DFT results

Compound & Method & Result \\
\hline
AlB₂(101̄2) deposited on YVO₄(100) & r2SCAN+rVV10 & shortest nearest-neighbour distance across the interface 1.82 Å; interface dipole barrier 0.403 eV \\
Ag(110) deposited on Cu₂GeSe₃(010) & r2SCAN+rVV10 & shortest nearest-neighbour distance across the interface 2.59 Å; interface dipole barrier -0.676 eV \\
YGa₂(112̄0) deposited on Ge₂As₂Te₅(0001) & r2SCAN+rVV10 & shortest nearest-neighbour distance across the interface 2.65 Å; interface dipole barrier 0.197 eV \\
PtSn(101̄1) deposited on MnO(100) & r2SCAN+rVV10 & shortest nearest-neighbour distance across the interface 2.12 Å; interface dipole barrier 1.25 eV \\
Fm-3m ZrN(100) on Immm Rb2PtS2(001) & r2SCAN+rVV10 & shortest nearest-neighbour distance across the interface 2.81 Å; interface dipole barrier 1.81 eV \\
Cu₂O(110) deposited on Cu₃NbS₄(110) & r2SCAN+rVV10 & shortest nearest-neighbour distance across the interface 1.88 Å \\
VN(100) deposited on AlGa₃N₄(010) [wurtzite (11-20)] & r2SCAN+rVV10 & shortest nearest-neighbour distance across the interface 1.94 Å; interface dipole barrier -0.684 eV \\
Ca(110) deposited on SrAgP(101̄0) & r2SCAN+rVV10 & shortest nearest-neighbour distance across the interface 2.77 Å; interface dipole barrier -0.370 eV \\
C2/m NbSb2(20-1) on R-3m Sb2Te3(0001) & r2SCAN+rVV10 & shortest nearest-neighbour distance across the interface 3.19 Å; interface dipole barrier 0.258 eV \\
MgSe(100) deposited on Si(111), fit 3 & r2SCAN+rVV10 & shortest nearest-neighbour distance across the interface 2.44 Å \\
Sn(100) deposited on Sr₄As₂O(001), fit 2 & r2SCAN+rVV10 & shortest nearest-neighbour distance across the interface 2.76 Å; interface dipole barrier 1.58 eV \\
V₂B₃(010) deposited on TiO₂(100) [P4₂/mnm] & r2SCAN+rVV10 & shortest nearest-neighbour distance across the interface 1.85 Å; interface dipole barrier -1.37 eV \\
Ni₃S₂(101̄1) deposited on CaP(101̄0) & r2SCAN+rVV10 & shortest nearest-neighbour distance across the interface 2.20 Å; interface dipole barrier 1.62 eV \\
Immm V3B4(001) on R-3m RbLuS2(0001), fit 3 & r2SCAN+rVV10 & shortest nearest-neighbour distance across the interface 3.56 Å; interface dipole barrier 2.45 eV \\
ZrTe₃(101̄) deposited on AlP(110) & r2SCAN+rVV10 & shortest nearest-neighbour distance across the interface 2.57 Å; interface dipole barrier -0.408 eV \\
I4/mcm CuAl2(110) on C2/m BiSe2(100) & r2SCAN+rVV10 & shortest nearest-neighbour distance across the interface 2.38 Å; interface dipole barrier -0.366 eV \\